DFT results

crystal  theory  result
boron replacing silicon at site 1 (surrounded by 2 Ge and 2 Si) in atomic layer 1 of sample 13 of an amorphous Ti0.50(Si,Ge)0.50 contact on Si0.5Ge0.5  r²SCAN (VASP, relaxed)  ΔE_seg (bulk reference) -0.429 eV; electron barrier height shift 0.0505 eV; dopant-induced volume change ΔV -11.2 Å^3
As substituting for Si in plane 5 (site 1, 4 Si neighbors) at the a-Ti0.50Si0.50/Si interface, sample 11  r²SCAN (VASP, relaxed, k points: 4)  ΔE_seg (bulk reference) -0.265 eV; electron barrier height shift -0.520 eV; dopant-induced volume change ΔV 1.23 Å^3
Sb substituting for Si in plane 2 (site 4, 4 Si neighbors) at the a-Pt0.50Si0.50/Si interface, sample 1  PET-MAD (a learned potential, unrelaxed)  ΔE_seg (bulk reference) -0.312 eV
Ga substituting for Si in plane 2 (site 1, 4 Si neighbors) at the a-Ti0.50Si0.50/Si interface, sample 23  r²SCAN (VASP, relaxed)  ΔE_seg (bulk reference) -0.454 eV; electron barrier height shift 0.219 eV; dopant-induced volume change ΔV -0.157 Å^3
carbon incorporated in the film on the silicon site surrounded by 7 titanium and 2 silicon atoms (site 11) in sample 7 of silicon contacted with amorphous Ti0.50Si0.50  r²SCAN (VASP, relaxed)  ΔE_seg (bulk reference) -0.526 eV; electron barrier height shift 0.0475 eV; dopant-induced volume change ΔV -1.06 Å^3
Se substituting for Ge in the amorphous layer at the Ti0.50(Si,Ge)0.50/Si0.5Ge0.5 interface (site 5, coordinated by 4 Ti, 1 Ge and 1 Si, sample 5)  PET-MAD (a learned potential, unrelaxed)  ΔE_seg (bulk reference) -3.22 eV
antimony incorporated in the film on the silicon site surrounded by 3 titanium and 3 silicon atoms (site 1) in sample 14 of silicon contacted with amorphous Ti0.50Si0.50  PET-MAD (a learned potential, unrelaxed)  ΔE_seg (bulk reference) 0.796 eV
As for Ge in the film (site 5, with 7 Ti as neighbours) at a contact of amorphous Ti0.62(Si,Ge)0.38 on Si0.5Ge0.5, sample 2  PET-MAD (a learned potential, unrelaxed)  ΔE_seg (bulk reference) -1.11 eV